1. orthorhombic BaSr2MgTe4 (space group Cmmm, orthorhombic), P2/m-type order, 62% pairs of dissimilar atoms: SevenNet-l3i5 (machine-learned potential) energy relative to the P2/m order with 46% unlike pairs -41.30 meV/atom